Calculated properties

[RPBE//r2SCAN+rVV10] Ru(101̄0) with a terrace Cl density of 1.1 per nm², etch step *RuOCl + *Cl → RuOCl2(g) (the Ru is an adatom, and takes Cl from the terrace), 0.92 nm² slab cell (remark: not checked against measurements; its electronic state is in doubt; r2SCAN+rVV10's magnetism here may be an artefact): reaction barrier = 0.43 eV, reverse barrier from the adsorbed products = 0.01 eV
[HSE06-D3(BJ)//r2SCAN+rVV10 with a ωB97M-V cluster correction] α-cristobalite SiO2(101) with 4.9 single silanols per nm², reaction Si-O-H* + LaCp3 → Si-O-La(C5H5)2* + CpH (next cycle's ligand exchange; following O-H* + SiCl4 → O-SiCl3* + HCl and then O-SiCl3* + H2O → O-SiCl2(OH)* + HCl and then O-SiCl2(OH)* + H2O → O-SiCl(OH)2* + HCl and then O-SiCl(OH)2* + H2O → O-Si(OH)3* + HCl; the grafted Si is bonded to one O of the surface), 1.63 nm² cell (remark: r2SCAN+rVV10 missed its lab check on barriers): activation energy from the adsorbed state = 0.87 eV, E(TS) − E(separated reactants) = -0.66 eV, reverse barrier from the adsorbed products = 0.57 eV
[HSE06-D3(BJ)//r2SCAN+rVV10] hydroxylated HfO₂(1̄11) of the monoclinic phase, with 2.3 terminal and 2.3 bridging OH groups and 2.3 H₂O per nm², reaction O-H* + Hf(NEtMe)4 → O-Hf(NEtMe)3* + HNEtMe (first ligand exchange), A_cell = 1.31 nm² (remark: r2SCAN+rVV10 missed its lab check on barriers; other bonds change too): activation energy from the adsorbed state = 0.07 eV
[HSE06-D3(BJ)//r2SCAN+rVV10] Si(100)-(2×1), with one H on each dimer atom, reaction Si-H* + Zr(MeCp)2Me(OMe) → Si-Zr(MeCp)2(OMe)* + CH4 (ligand exchange on a hydrogen-ended surface), 1.18 nm² cell (remark: not checked against measurements; crowded by its periodic images): activation energy from the adsorbed state = 1.24 eV, E(TS) − E(separated reactants) = 0.42 eV, reverse barrier from the adsorbed products = 1.71 eV, largest energy rise from any state to any later state along the reaction coordinate, including product desorption = 1.24 eV
[r2SCAN+rVV10] H/Ge(110) surface, H-covered everywhere but the reaction site, reaction F* + H* → HF(g) (recombinative desorption) at two bonded surface atoms (Ge-F and Sn-H), in-plane supercell area 1.36 nm² (remark: this method missed its lab check on barriers): energy barrier = 1.95 eV, reverse barrier from the adsorbed products = 0.91 eV
[rev-vdW-DF2//r2SCAN+rVV10] β-Si₃N₄(0001) with 6.0 × 10¹⁴ NH₂/cm² and 6.0 × 10¹⁴ NH/cm², etch step (*N)2(*NH)Si(SH) + HCl(g) → (*N)2(*NH)SiCl + H2S(g) (HCl replacing SH), A_cell = 1.50 nm² (remark: r2SCAN+rVV10 missed its lab check on barriers; a higher saddle may lie on the way; a lower path may exist; a proton is already shared or passed in the adsorbed state; the saddle may be that of another motion): activation energy from the adsorbed state = 2.06 eV
[rev-vdW-DF2//r2SCAN+rVV10] LaCl3(10-10), ligand transfer Cl* + HI → I* + HCl, which hands I to a top La atom (originally bonded to 8 Cl), 1.96 nm² cell (remark: r2SCAN+rVV10 missed its lab check on barriers; a lower path may exist; the saddle covers only part of the step; the saddle may be that of another motion): activation energy from the adsorbed state = 0.70 eV, energy of the TS referenced to the separated reactants = 0.30 eV, reverse barrier from the adsorbed products = 0.43 eV, maximum energy climb along the path through desorption, from any state to a later one = 0.70 eV
[r2SCAN+rVV10] sixfold-coordinated site on ScF₃(100), ligand transfer F* + Si(CH3)4 → CH3* + SiF(CH3)3, which hands CH3 to a top Sc atom (originally bonded to 6 F), 1.62 nm² slab cell (remark: this method missed its lab check on barriers): activation energy from the adsorbed state = 1.85 eV, energy of the TS referenced to the separated reactants = 0.99 eV, energy barrier of the back reaction from an intermediate = 0.86 eV, maximum energy climb along the path through desorption, from any state to a later one = 2.04 eV
[HSE06-D3(BJ)//r2SCAN+rVV10] Ge(111):H (1 H per top Ge), etch step (*Ge)2GeCl2 + HCl(g) → (*Ge)GeCl3 + *GeH (HCl breaking the Ge-Ge back bond; once the site has reacted with 1 HCl), A_cell = 1.25 nm² (remark: r2SCAN+rVV10 missed its lab check on barriers): activation energy from the adsorbed state = 1.96 eV, ΔE‡ measured from the separated reactants = 1.67 eV, E_a (reverse) = 1.61 eV
[PBE0-D3(BJ) on r2SCAN+rVV10 geometries] HfSiO₄ in the amorphous state, reaction Hf-O + CH3OH → Hf-OCH3 + H-O of one molecule with one Hf-O bond, at one representative 2.19 Å Hf–O bond, attacked Hf coordinated by 7 O, leaving O by 1 Si and 2 Hf at 87° and 136° to that bond (remark: barely checked against measurements; a learned potential made the glass; other bonds change too; probably about 0.2 eV too low, to judge by coupled cluster on molecules; the search is unsure in glasses with a metal; includes the molecule's move from another atom, where it may react more easily; the attacked bond doesn't fully break): activation barrier ΔE‡ referenced to the molecule's most stable precursor state at the bond = 3.07 eV
[r2SCAN+rVV10] InGaZnO₄ in the amorphous state, reaction Ga-O + H2O → Ga-OH + H-O of one molecule with one Ga-O bond, d(Ga–O) = 1.87 Å, chosen as typical, attacked GaO_5 site, leaving O coordinated by 1 Ga, 2 Zn and 1 In (103°, 106°, 131° to the bond) (remark: barely checked against measurements; a learned potential made the glass; other bonds change too; probably about 0.2 eV too low, to judge by coupled cluster on molecules; the search is unsure in glasses with a metal; includes the molecule's move from another atom, where it may react more easily; the attacked bond doesn't fully break): activation barrier ΔE‡ referenced to the molecule's most stable precursor state at the bond = 1.20 eV
[r2SCAN+rVV10] otherwise H-terminated diamond (110) surface, reaction Br* + H* → HBr(g) (recombinative desorption) at two bonded surface atoms (C-Br and C-H), in-plane supercell area 1.07 nm² (remark: this method missed its lab check on barriers; a higher saddle may lie on the way; a lower path may exist; the products lie above the transition state; the saddle covers only part of the step; the saddle may be that of another motion; the surface rearranged as it relaxed): energy barrier = 2.04 eV, overall barrier height, largest energy difference between any state and a later, higher one, counting desorption = 2.51 eV
[r2SCAN on r2SCAN+rVV10 geometries] a-Si:H (10% H, H₁₂Si₁₀₈ cell), reaction Si-H + NH3 → Si-NH2 + H2 of one molecule with one Si-H bond, at the bond giving the lowest saddle point located (remark: barely checked against measurements; a learned potential made the glass; probably about 0.2 eV too low, to judge by coupled cluster on molecules): activation barrier ΔE‡ referenced to the molecule's most stable precursor state at the bond = 0.86 eV
[r2SCAN+rVV10] (0001̄)-oriented 4H-SiC in which every outermost carbon atom carries one hydrogen atom, etch step (*Si)3CH + CF3(g) → (*Si)3C• + CHF3(g) (CF3• taking H), A_cell = 0.98 nm² (remark: this method missed its lab check on barriers; on the hexagonally stacked one of this polytype's two terraces; semilocal DFT tends to lower or remove radicals' barriers): activation energy from the adsorbed state = 0.14 eV, ΔE‡ measured from the separated reactants = -0.05 eV, reverse barrier from the adsorbed products = 0.49 eV, overall activation barrier including desorption (largest uphill energy difference from any state to a later one) = 0.29 eV
[HSE06-D3(BJ)//r2SCAN+rVV10] clean (010)-oriented α-MoO₃ slab, ligand transfer O* + CH3COCl → O-CO(CH3)* + Cl*, which hands Cl to a top Mo atom (originally bonded to 6 O), 1.29 nm² slab cell (remark: not checked against measurements; the slab may be too thin): activation energy from the adsorbed state = 1.49 eV, energy of the TS referenced to the separated reactants = 1.14 eV, E_b,rev = 0.65 eV, overall activation energy, taken as the largest climb from any state to a later one = 1.49 eV
[rev-vdW-DF2//r2SCAN+rVV10] clean Ge(001)-2×1, reaction In (adatom) + Ge (top layer) → In (top layer) + Ge (adatom) (an adatom's exchange into the top layer), 2.56 nm² cell (remark: not checked against measurements; may be too high, as neighbouring dimers tilt alike at a saddle): energy barrier = 1.05 eV, energy barrier of the reverse step = 0.60 eV
[r2SCAN+rVV10] hydroxylated rutile SnO₂(110) with terminal OH at 4.7 nm⁻² and bridging OH at 4.7 nm⁻², reaction OH* + AcOH → OAc* + H2O (surface group's replacement), in-plane supercell area 1.29 nm² (remark: not checked against measurements; sensitive to the slab's thickness): activation energy from the adsorbed state = 0.94 eV, apparent barrier referenced to separated reactants = 0.19 eV, reverse barrier from the adsorbed products = 0.67 eV
[r2SCAN on r2SCAN+rVV10 geometries] amorphous LaAlO3, reaction Al-O + H2O → Al-OH + H-O of one molecule with one Al-O bond, at the bond with the lowest transition state found (remark: barely checked against measurements; a learned potential made the glass; probably about 0.2 eV too low, to judge by coupled cluster on molecules; the search is unsure in glasses with a metal; the molecule may have easier ways to react; the attacked bond doesn't fully break; includes the molecule's move from another atom, where it may react more easily): activation barrier ΔE‡ referenced to the molecule's most stable precursor state at the bond = 0.05 eV
[r2SCAN+rVV10] Re(0001) with a terrace O density of 3.8 per nm², etch step *ReO2 + *O → ReO3(g) (the Re is an adatom, and takes O from the terrace), 1.05 nm² slab cell (remark: not checked against measurements; a higher saddle may lie on the way): reaction barrier = 1.09 eV, reverse barrier from the adsorbed products = 0.35 eV
[HSE06-D3(BJ)//r2SCAN+rVV10] fluorinated (101̄0) facet of wurtzite-phase ZnO carrying 11.9 F per square nanometre, ligand transfer F* + ZrCl4 → Cl* + ZrFCl3, which hands Cl to a top Zn atom (originally bonded to 4 F and 1 O), 1.34 nm² slab cell (remark: r2SCAN+rVV10 missed its lab check on barriers; a higher saddle may lie on the way; other bonds change too; the surface is metastable, as it has a lower form): activation energy from the adsorbed state = 0.35 eV
[r2SCAN+rVV10] bare AlN(10-10), etch step (*F)(*NH)AlF2 → the surface without it + AlF3(g) (AlF3 leaving; once the site has reacted with 3 HF), 0.93 nm² cell (remark: not checked against measurements; a higher saddle may lie on the way; it's only for a move to another site; the saddle may be that of another motion): activation barrier from an intermediate = 0.23 eV, reverse barrier from the adsorbed products = 0.21 eV, overall activation barrier including desorption (largest uphill energy difference from any state to a later one) = 4.13 eV
[HSE06-D3(BJ)//r2SCAN+rVV10] bare GaP(110) surface, etch step (*F)(*PH)GaF2 → the surface without it + GaF3(g) (GaF3 leaving; once the site has reacted with 3 HF), 1.25 nm² slab cell (remark: not checked against measurements; it's only for a move to another site; the saddle may be that of another motion): reaction barrier = 0.55 eV, reverse barrier from the adsorbed products = 0.50 eV, maximum energy climb along the path through desorption, from any state to a later one = 2.15 eV
[r2SCAN+rVV10] Si₂N₂O in the amorphous state, reaction Si-N + CH3OH → Si-OCH3 + H-N of one molecule with one Si-N bond, N bound to 3 Si is displaced from Si with 1 O and 3 N ligands, at a single representative 1.69 Å bond forming Si–N–Si angles of 90° and 156° (remark: barely checked against measurements; a learned potential made the glass; other bonds change too; probably about 0.2 eV too low, to judge by coupled cluster on molecules; includes the molecule's move from another atom, where it may react more easily; the attacked bond doesn't fully break): activation barrier ΔE‡ referenced to the molecule's most stable precursor state at the bond = 1.72 eV
[HSE06-D3(BJ)//r2SCAN+rVV10] bare InAs(001)-β2(2×4), reaction AsH3(g) → AsH2* + H* (dissociative adsorption; AsH2 goes to the In atom and H to the As atom) at a threefold atom at the trench's edge and the dimer atom that it bears (bare In and bare As), in-plane supercell area 2.96 nm² (remark: r2SCAN+rVV10 missed its lab check on barriers): activation energy from the adsorbed state = 1.09 eV, apparent barrier referenced to separated reactants = 0.35 eV, energy barrier of the reverse step = 1.40 eV